{"formula": "Li₂LuCl₅", "sg": "I4/m, No. 87", "case": "-0.75% strain applied along the [110] axis", "xc": "MACE-MPA-0+D3(BJ) (machine-learned potential)", "energy relative to the unstrained cell [meV/atom]": 0.114, "uniaxial stress, positive in tension [GPa]": -0.210}
{"formula": "B3P2As", "sg": "Cm", "xc": "DFT-LDA", "computed band gap [eV]": 0.95}